Simulation summary

| compound | space group | theory | net magnetization [μB per atom] |
|---|---|---|---|
| K2HgNiF6 | Fm-3m | r2SCAN+U | 0.0 |
| hexagonal Y-Ru-Be compound YRu3Be2 | P6/mmm | LDA | 0.0 |